Computed values

| Formula | Space group | Theory | Bulk modulus [GPa] |
|---|---|---|---|
| zirconium manganese silicide (ZrMnSi) | Pnma | DFT (r2SCAN) | 128 |
| MgBe<sub>4</sub>BN<sub>2</sub> | R-3m | DFT-PBE | 165 |
| Yb-Zn-Sn compound YbZnSn | P6<sub>3</sub>mc | DFT (r2SCAN) | 59 |
| hafnium ruthenium rhodium silicide (Hf<sub>2</sub>Ru<sub>3</sub>RhSi<sub>2</sub>) | Pn-3m | DFT-PBE | 221 |
| thallium aluminum fluoride (TlAl<sub>2</sub>F<sub>7</sub>) | Cmcm | r²SCAN+rVV10 | 57 |
| La-Pt-Pb-Bi compound La<sub>2</sub>Pt<sub>3</sub>Pb<sub>2</sub>Bi<sub>2</sub> | P-4m2 | r²SCAN+rVV10 | 86 |
| hafnium aluminum carbide (Hf<sub>2</sub>Al<sub>3</sub>C<sub>4</sub>) | P6<sub>3</sub>/mmc | DFT-PBE | 195 |
| lithium lanthanum copper oxide (LiLaCu<sub>2</sub>O<sub>5</sub>) | P-1 | r²SCAN+rVV10 | 102 |